Calculated properties

Q: What does r²SCAN+rVV10 give for trigonal MgHg4S5 (space group P3m1)?
A: The shear modulus is 14.3 GPa, the modulus of elasticity is 39.7 GPa, the Poisson's ratio ν is 0.39, the crystal density is 6.56 g/cm^3, the bulk modulus (K) is 61.2 GPa and the universal anisotropy index A^U is 0.27.

Task: estimate the r²SCAN+rVV10 result for monoclinic ZnN4H8Te (space group P2_1).
Answer: shear modulus 9.6 GPa, modulus of elasticity 25.1 GPa, Poisson's ratio ν 0.31, crystal density 2.95 g/cm^3, bulk modulus (K) 21.5 GPa and universal anisotropy index A^U 0.79

Q: What does DFT (r2SCAN) give for Mn2Ni (space group Pnma)?
A: The shear modulus is 58.1 GPa, the modulus of elasticity is 149 GPa, the Poisson's ratio ν is 0.28, the crystal density is 7.21 g/cm^3, the bulk modulus (K) is 114 GPa and the universal anisotropy index A^U is 1.1.

Q: What does DFT (r2SCAN) give for orthorhombic Mn2Co2GeSi (space group Pmc2_1)?
A: The shear modulus is 78.5 GPa, the modulus of elasticity is 203 GPa, the Poisson's ratio ν is 0.29, the crystal density is 7.28 g/cm^3, the bulk modulus (K) is 159 GPa and the universal anisotropy index A^U is 0.27.

Q: What does DFT (r2SCAN) give for Ca2Ag3InAl4 (space group P-4m2)?
A: The shear modulus is 24.8 GPa, the modulus of elasticity is 66.2 GPa, the Poisson's ratio ν is 0.33, the crystal density is 4.89 g/cm^3, the bulk modulus (K) is 66.6 GPa and the universal anisotropy index A^U is 0.50.

Task: estimate the DFT (r2SCAN) result for MgPt2Cu (space group P4/mmm).
Answer: shear modulus 70.2 GPa, modulus of elasticity 185 GPa, Poisson's ratio ν 0.32, crystal density 13.8 g/cm^3, bulk modulus (K) 172 GPa and universal anisotropy index A^U 0.92

Q: What does DFT (r2SCAN) give for cubic Ba2YAuO6 (space group Fm-3m)?
A: The shear modulus is 80.3 GPa, the modulus of elasticity is 203 GPa, the Poisson's ratio ν is 0.26, the crystal density is 7.39 g/cm^3, the bulk modulus (K) is 142 GPa and the universal anisotropy index A^U is 0.34.

Q: What does DFT (r2SCAN) give for orthorhombic Sr3Mg3In8 (space group Immm)?
A: The shear modulus is 25.4 GPa, the modulus of elasticity is 63.1 GPa, the Poisson's ratio ν is 0.24, the crystal density is 5.43 g/cm^3, the bulk modulus (K) is 40.9 GPa and the universal anisotropy index A^U is 0.40.

Q: What does DFT (r2SCAN) give for tetragonal Ag6GeO4(SO4) (space group I4_1/amd)?
A: The shear modulus is 21.3 GPa, the modulus of elasticity is 58.6 GPa, the Poisson's ratio ν is 0.38, the crystal density is 6.55 g/cm^3, the bulk modulus (K) is 79.9 GPa and the universal anisotropy index A^U is 0.33.

Q: What does DFT (r2SCAN) give for monoclinic RbS2IO8 (space group C2/m)?
A: The shear modulus is 6.4 GPa, the modulus of elasticity is 16.9 GPa, the Poisson's ratio ν is 0.32, the crystal density is 3.11 g/cm^3, the bulk modulus (K) is 9.8 GPa and the universal anisotropy index A^U is 19.

Task: estimate the r²SCAN+rVV10 result for monoclinic C15H11N3O3 (space group Cc).
Answer: shear modulus 6.5 GPa, modulus of elasticity 17.1 GPa, Poisson's ratio ν 0.31, crystal density 1.52 g/cm^3, bulk modulus (K) 12.8 GPa and universal anisotropy index A^U 4.9

Q: What does DFT (r2SCAN) give for orthorhombic Mg2ZrS4 (space group Cmcm)?
A: The shear modulus is 43.9 GPa, the modulus of elasticity is 111 GPa, the Poisson's ratio ν is 0.27, the crystal density is 3.38 g/cm^3, the bulk modulus (K) is 78.9 GPa and the universal anisotropy index A^U is 0.38.